DFT results

Ca4Pd4Si3 [C2/c], (20-1) surface, ending in Ca over Ca and Pd by r2SCAN -> direction-averaged surface stress (tensile positive) 0.5 N/m
(110) Cr3Si-type Nb3Al surface, outermost layer a half-occupied layer of Nb, subsurface Nb and Al by r2SCAN -> direction-averaged surface stress (tensile positive) 1.3 N/m
(010) Ca2AgSi3 surface [Fmmm], outermost layer a half-occupied layer of Ca, subsurface AgSi3 by r2SCAN -> direction-averaged surface stress (tensile positive) -0.7 N/m
(10-10) C14 HfFe2 surface, outermost layer Hf2Fe, subsurface 2 Fe by r2SCAN -> direction-averaged surface stress (tensile positive) 2.5 N/m
(010) Cu2HgSiTe3Se surface [Cm], outermost layer CuTe, subsurface HgSiTeSe by r2SCAN+rVV10 -> direction-averaged surface stress (tensile positive) 0.2 N/m
(103) NdRh2Ge2 surface [I4/mmm], outermost layer Rh, subsurface Ge by r2SCAN -> direction-averaged surface stress (tensile positive) -0.3 N/m
(100) HoCuS2 surface [Pnma], outermost layer CuS, subsurface Ho by r2SCAN (remark: 4f levels left out) -> direction-averaged surface stress (tensile positive) 0.0 N/m
LaIn2 [Imma], (001) surface, ending in La over 2 In by r2SCAN -> direction-averaged surface stress (tensile positive) 0.6 N/m
Os [P63/mmc], (0001) surface, ending in Os over Os by r2SCAN -> direction-averaged surface stress (tensile positive) 5.5 N/m
(311) C15 TmIr2 surface, outermost layer a half-occupied layer of Ir, subsurface Tm by r2SCAN -> direction-averaged surface stress (tensile positive) 2.9 N/m
(001) Ta5Mn surface [P4/mmm], outermost layer a half-occupied layer of Mn, subsurface Ta by r2SCAN -> direction-averaged surface stress (tensile positive) 0.3 N/m
ZrBe5 [P6/mmm], (10-11) surface, ending in half a plane of Be over Be and ZrBe2 by r2SCAN -> direction-averaged surface stress (tensile positive) 1.7 N/m
(100) C15 Laves phase BaPd2 surface [Fd-3m], outermost layer a half-occupied layer of Pd, subsurface Ba by r2SCAN -> direction-averaged surface stress (tensile positive) 1.3 N/m
(10-10) SmZnSn surface [P6_3/mmc], outermost layer a half-occupied layer of Sm, subsurface ZnSn by r2SCAN -> direction-averaged surface stress (tensile positive) 1.0 N/m
(110) HoCu4Ag surface [F-43m], outermost layer a half-occupied layer of Cu, subsurface HoCu2Ag by r2SCAN -> direction-averaged surface stress (tensile positive) 1.0 N/m
(001) Y5AlTe4 surface [I4/m], outermost layer Y5AlTe4, subsurface Y5AlTe4 by r2SCAN+rVV10 -> direction-averaged surface stress (tensile positive) 1.2 N/m
(110) Sr2CoZnN surface [P4/mmm], outermost layer a half-occupied layer of Sr, subsurface CoZnN by r2SCAN -> direction-averaged surface stress (tensile positive) 0.8 N/m
C6H18N2O6S2Zn [C2/c], (110) surface, ending in H over C, O (out of HO), H (out of HO), Zn and S by r2SCAN+rVV10 -> direction-averaged surface stress (tensile positive) -0.1 N/m
HfFe2Si2 [Pbcm], (100) surface, ending in Si over Fe by r2SCAN -> direction-averaged surface stress (tensile positive) 3.6 N/m
(101) VPd6In surface [P4/mmm], outermost layer a half-occupied layer of PdIn, subsurface Pd by r2SCAN -> direction-averaged surface stress (tensile positive) 1.8 N/m
(130) Sc4BiS2 surface [Cmcm], outermost layer Bi, subsurface Sc by r2SCAN -> direction-averaged surface stress (tensile positive) 1.6 N/m
(111) rock-salt TiC surface, outermost layer a half-occupied layer of C, subsurface Ti by r2SCAN -> direction-averaged surface stress (tensile positive) -3.3 N/m
PdAuIn2 [P-3m1], (10-10) surface, ending in In over PdAu by r2SCAN -> direction-averaged surface stress (tensile positive) -0.5 N/m
Nb2PdSe2S4 [C2/m], (40-1) surface, ending in S over S, Nb, Se and Pd by r2SCAN+rVV10 -> direction-averaged surface stress (tensile positive) 0.4 N/m
(130) ScPt2Si surface [Cmcm], outermost layer Si, subsurface Sc by r2SCAN -> direction-averaged surface stress (tensile positive) 1.6 N/m
(101) Fe6CoSi surface [P4/mmm], outermost layer a half-occupied layer of Fe, subsurface 2 Fe and CoSi by r2SCAN -> direction-averaged surface stress (tensile positive) 1.5 N/m
(010) Ti2FeSi2 surface [C2/m], outermost layer Ti2FeSi2, subsurface Ti2FeSi2 by r2SCAN -> direction-averaged surface stress (tensile positive) 0.7 N/m
(201) Ti2Ta2C3 surface [C2/m], outermost layer Ti, subsurface C by r2SCAN -> direction-averaged surface stress (tensile positive) 2.3 N/m
(100) Sr3CaIr2O9 surface [P2_1/c], outermost layer a half-occupied layer of Ca, subsurface O and Sr by r2SCAN -> direction-averaged surface stress (tensile positive) 0.8 N/m
(010) Hf3GaN surface [Cmcm], outermost layer a half-occupied layer of Ga, subsurface 2 Hf by r2SCAN -> direction-averaged surface stress (tensile positive) 1.8 N/m
(10-10) HfCrC surface [P-62m], outermost layer Hf, subsurface C by r2SCAN -> direction-averaged surface stress (tensile positive) 3.0 N/m
(0001) ScRe2 surface [P6_3/mmc], outermost layer a half-occupied layer of Re, subsurface Sc by r2SCAN -> direction-averaged surface stress (tensile positive) 2.5 N/m